Simulation summary

Calculations on SnPbC3Si3 (Pm) with DFT (LDA) yield a density of states within about 0.4 eV of the Fermi energy of 0.293 states/eV per atom.
Calculations on intermetallic AlCu (Cmmm) with BEEF-vdW yield a density of states within about 0.4 eV of the Fermi energy of 0.303 states/eV per atom.
With r2SCAN+SOC, we obtain for Ga7NP3Sb3 (R3m) (with the lattice vectors of Ga7NP3As3) a density of states within about 0.4 eV of the Fermi energy of 0.102 states/eV per atom.
With rev-vdW-DF2, we obtain for CdMnSn (P4/nmm) (remark: not the ground state) a density of states within about 0.4 eV of the Fermi energy of 0.739 states/eV per atom and a largest local magnetic moment (spin contribution) of 3.311 μB.